crystal, space group, method, average distance from the Tl site to the atoms in its nearest-neighbour shell [angstrom]
Tl₂LiAgThO₄, Cm, HSE06, 2.484
Tl₂GeSeTe, P2₁/m, r2SCAN, 3.335